Simulation summary

DFT (PBEsol) gives V₆NO (R3̄, No. 148) (remark: doubtful: the cell is unstable against strain in DFT) a stiffness matrix element C11 of 251.9 GPa, a stiffness matrix element C12 of 268.1 GPa, a stiffness matrix element C13 of 166.2 GPa, a stiffness matrix element C33 of 386.2 GPa and a stiffness matrix element C44 of -30.87 GPa.